Compound & Space group & Method & Mean nearest-neighbour (NN) distance of arsenic for a coordination number of 4 [Å] \\
\hline
GaAlSbAs & I212121, #24 & DFT-PBE & 2.505 \\